DFT results

[DFT (r2SCAN)] La3AgAl3Sn2 in P-62m: interband ε2 (0.5 eV) = 27, interband ε2 (0.75 eV) = 23, interband ε2 (1 eV) = 38, interband ε2 (1.25 eV) = 37, interband ε2 (1.5 eV) = 29, interband ε2 (2 eV) = 27
[DFT (r2SCAN)] Mg2Rh3P in R-3m, No. 166: interband ε2 (0.5 eV) = 55, interband ε2 (0.75 eV) = 43, interband ε2 (1 eV) = 32, interband ε2 (1.25 eV) = 24, interband ε2 (1.5 eV) = 23, interband ε2 (2 eV) = 26
[DFT (r2SCAN)] Ca4Pd2Au3 in P-3m1, No. 164: interband ε2 (3 eV) = 5.6, interband ε2 (5 eV) = 5.2
[DFT (r2SCAN)] TbBe13 in Fm-3c, No. 226: interband ε2 (0.5 eV) = 56, interband ε2 (0.75 eV) = 20, interband ε2 (1 eV) = 15, interband ε2 (1.25 eV) = 14, interband ε2 (1.5 eV) = 13, interband ε2 (2 eV) = 16